First-principles data

cubic RuAlSr₂O₆ in Fm3̄m; r2SCAN and HSE06; highest polar longitudinal frequency: 788 cm-1
ScTiIrO6 in P-31c; PBEsol+U; highest polar longitudinal frequency: 727 cm-1
orthorhombic Ag₂SrSiS₄ in I222; r²SCAN; highest polar longitudinal frequency: 537 cm-1
spinel magnesium indium oxide; r²SCAN; highest polar longitudinal frequency: 615 cm-1